DFT results

Task: estimate the r²SCAN result for the hydrogen interstitial in zinc blende ZnS (charge -1, C2v symmetry, atom: the defect's H, with 2 Zn as neighbours).
Answer: Zn-H-Zn angle 114 °